First-principles data

1. Mg2In3Ga2 (space group P-1): DFT-r2SCAN width of hyperbolic range 0.00 eV, mean interband ε2 from 800 to 2500 nm 71